Simulation summary

## alpha-cristobalite SiO₂ (101) surface carrying 4.9 × 10¹⁴ single silanols/cm², band of the antisymmetric Ru-C stretch of CH bonded to two C and Ru (mixed with the skeletal bend at CH bonded to two C and Ru; one mode per cell) at the reacting site after the step O-H* + Ru(EtCp)(dmpd) → O-Ru(EtCp)* + Hdmpd (dmpd = 2,4-dimethylpentadienyl), 1.6 nm² supercell
PBEsol results
remark: not checked against measurements; the product may have lower forms
absolute IR intensity A per cell (E-field perpendicular to the surface): 1.4 km/mol

## H-covered Si(001)-2×1, band of the Si-H stretch of SiH2 bonded to two Si (the higher in wavenumber of 2 such; one mode per cell) at the reacting site before the step H* + H* → H2(g) (with both atoms from the first of two neighbouring top atoms that aren't dimerised (SiH-H and GeH-H); each site atom also has an outer H), 2.4 nm² cell
PBEsol results
remark: not checked against measurements
absolute IR intensity A per cell (E-field perpendicular to the surface): 6.3 km/mol